DFT results

* (101)-oriented HgCdSe2 surface (#122), terminated by half a plane of Se over Hg, Se and Cd, from the bulk band edges: r2SCAN+rVV10 electron affinity 5.76 eV
* (100)-oriented Mg2NiRh5B2 surface (#127), terminated by Rh over Mg: r²SCAN WF 4.10 eV
* AgGaTe2 (I-42d), Te vacancy: HSE06 emission FWHM at 300 K for hole capture in charge state -1 0.25 eV
* AgAuTe2 (#71): r2SCAN+rVV10 bulk interlayer spacing 5.91 angstrom, closest atomic contact between neighboring layers 3.72 angstrom
* 4H-carborundum, substitutional Mn on the C site, 2a (0, 0, 0.19): DD-RSH-CAM (remark: further charges may be stable) zero-phonon transition energy for hole capture by the q = +1 defect 1.92 eV, lattice relaxation energy for hole capture by the +1 charge state 0.62 eV, emission peak energy for radiative hole capture in charge state +1 1.29 eV, emission FWHM at 300 K for hole capture in charge state +1 0.49 eV
* C6H7BrO3 (#19), F substituting for O (FO), Wyck. 4a, frac. coords. 0.18 0.53 0.74: r2SCAN+rVV10 with HSE06 band edges (remark: Its formation energy is below zero at every Fermi level, so either the crystal takes up this defect in bulk, or a competing phase that would limit it isn't listed) E(+/0) - E_VBM 2.44 eV, E_CBM - E(+/0) 2.92 eV, E(0/−) - E_VBM 3.78 eV, E_CBM - E(0/−) 1.59 eV
* triclinic WO3 (P-1), W vacancy, site 2i at 0.25 0.53 0.72: r2SCAN with HSE06 band edges (remark: further charges may be stable) no. of unpaired electrons for defect charge +4 0.00, no. of unpaired electrons for defect charge +2 2, no. of unpaired electrons for defect charge -2 2, no. of unpaired electrons for defect charge -6 0.00
* (10-10)-oriented GdInO3 surface (#185), terminated by O over GdInO, O and GdInO3: r²SCAN local magnetic moment of the topmost Gd atoms 6.83 μB
* In3AlP4 (#215), C substituting for P (CP), under the most favorable growth conditions for the defect: r2SCAN with HSE06 band edges ΔHf (EF = E_VBM + Eg/2) 2.07 eV
* (001)-oriented LaY7O12 surface (#15), terminated by Y4O6 over O, from the bulk band edges: r²SCAN electron affinity 0.51 eV
* AgBiSCl2 (#63), N substituting for S (NS): r2SCAN with HSE06 band edges no. of unpaired electrons for defect charge 0 1, no. of unpaired electrons for defect charge -1 0.00
* orthorhombic CaZrO3 (#62), Zr self-interstitial (Zr_i): r2SCAN with HSE06 band edges (remark: further charges may be stable) E(4+/2+) - E_VBM 4.31 eV, E_CBM - E(4+/2+) 1.33 eV, E(2+/+) - E_VBM 4.63 eV, E_CBM - E(2+/+) 1.01 eV, E(+/0) - E_VBM 5.16 eV, E_CBM - E(+/0) 0.48 eV